DFT results

According to r2SCAN+rVV10, a shorted capacitor of wurtzite AlN (0001) between Cu(111) electrodes (8 cation planes thick, fcc Cu strained to fit the film, abrupt single-domain model, planes counted from the interface that the polarization points away from) (remark: not checked against measurements) has an out-of-plane polar cation-anion offset in cation plane 7 of 0.58 Å and an out-of-plane polar cation-anion offset in cation plane 8 of 0.62 Å.
At the r2SCAN+rVV10 level, a shorted capacitor of tetragonal (P4mm) BaTiO3 (001) between Ir-ended IrAl(001) electrodes (17 cation planes thick, ending in TiO2, CsCl-type IrAl strained to fit the film, abrupt single-domain model, planes counted from the interface that the polarization points away from) (remark: not checked against measurements; the electrode is strained by up to 6.2%) shows an out-of-plane polar cation-anion offset in cation plane 7 of 0.11 Å, an out-of-plane polar cation-anion offset in cation plane 8 of 0.09 Å, an out-of-plane polar cation-anion offset in cation plane 9 of 0.11 Å, an out-of-plane polar cation-anion offset in cation plane 10 of 0.09 Å, an out-of-plane polar cation-anion offset in cation plane 11 of 0.11 Å and an out-of-plane polar cation-anion offset in cation plane 12 of 0.09 Å.
At the r2SCAN+rVV10 level, a wurtzite-type AlN(0001) layer contacted on both sides by grounded CoAl(110) electrodes (ferroelectric thickness 8 cation layers, mismatch strain applied to CsCl-type CoAl, abrupt junctions, one domain, layer 1 next to the electrode that P points away from) (remark: not checked against measurements) shows an out-of-plane polar cation-anion offset in cation plane 7 of 0.60 Å and an out-of-plane polar cation-anion offset in cation plane 8 of 0.63 Å.
According to r2SCAN+rVV10, (0001)-oriented wurtzite Zn₀.₆₇Mg₀.₃₃O between short-circuited tantalum-terminated TaN(111) electrodes (8 cation planes thick, ordered alloy with zigzag chains of the rarer cation, rock-salt TaN strained to fit the film, single domain, planes counted from the interface that the polarization points away from) (remark: not checked against measurements; an interface reacted) has an out-of-plane polar cation-anion offset in cation plane 7 of 0.65 Å and an out-of-plane polar cation-anion offset in cation plane 8 of -1.05 Å.
At the r2SCAN+rVV10 level, an MFM capacitor of tetragonal (P4mm) KNbO₃ (001) with its Ni-terminated NiAl(001) top and bottom electrodes shorted (abrupt interfaces, CsCl-type NiAl strained to match a single-domain, KO-terminated film of 17 cation planes, numbered from the film face carrying negative bound charge) (remark: not checked against measurements) shows an out-of-plane polar cation-anion offset in cation plane 7 of 0.06 Å, an out-of-plane polar cation-anion offset in cation plane 8 of 0.10 Å, an out-of-plane polar cation-anion offset in cation plane 9 of 0.06 Å, an out-of-plane polar cation-anion offset in cation plane 10 of 0.10 Å, an out-of-plane polar cation-anion offset in cation plane 11 of 0.06 Å and an out-of-plane polar cation-anion offset in cation plane 12 of 0.10 Å.
According to r2SCAN+rVV10, a shorted capacitor of wurtzite Ga0.67Sc0.33N (0001) between Ta-ended TaN(111) electrodes (8 cation planes thick, ordered alloy with zigzag chains of the rarer cation, rock-salt TaN strained to fit the film, single domain, planes counted from the interface that the polarization points away from) (remark: not checked against measurements; the electrode is strained by up to 6.5%; an interface reacted) has an out-of-plane polar cation-anion offset in cation plane 7 of 0.57 Å and an out-of-plane polar cation-anion offset in cation plane 8 of -1.67 Å.
According to r2SCAN+rVV10, a polar tetragonal (P4mm) BaTiO₃(001) slab between the (001) faces of two short-circuited chromium electrodes (16 cation planes thick, ending in TiO2 below and BaO above, bcc Cr strained to fit the film, single domain, polarized away from the top interface, planes counted from the interface that the polarization points away from) (remark: not checked against measurements; an interface reacted) has an out-of-plane polar cation-anion offset in cation plane 7 of 0.14 Å, an out-of-plane polar cation-anion offset in cation plane 8 of 0.15 Å, an out-of-plane polar cation-anion offset in cation plane 9 of 0.14 Å, an out-of-plane polar cation-anion offset in cation plane 10 of 0.15 Å, an out-of-plane polar cation-anion offset in cation plane 11 of 0.13 Å and an out-of-plane polar cation-anion offset in cation plane 12 of 0.14 Å.